Mg on Ga's site next to Zn on Ga's site in wurtzite GaN (space group P63mc) (net spin 1 μB at charge -1 and 0 μB at charge -2) was studied in HISS (remark: the pair isn't bound at some charges; this method missed its lab check), where its E(-/2-) - E_VBM equals 1.37 eV and its E_CBM - E(-/2-) equals 2.69 eV.